| crystal | case | theory | principal component of A(¹⁴N) with the smallest absolute value [MHz] | ¹⁴N A-tensor eigenvalue of intermediate magnitude [MHz] | A(¹⁴N) principal value (largest in magnitude) [MHz] | core-polarization contribution to the ¹⁴N isotropic hyperfine coupling constant [MHz] |
|---|---|---|---|---|---|---|
| beta-Si3N4 | point defect Pt_Si, charge -3, spin 1/2, about C1 symmetry, nucleus: N with 2 Si at 1.66 to 1.67 Å and 1 Pt at 2.16 Å, 2.16 Å from the atom with the most spin | HSE06 | 54.5 | 54.9 | 80.6 | -7.78 |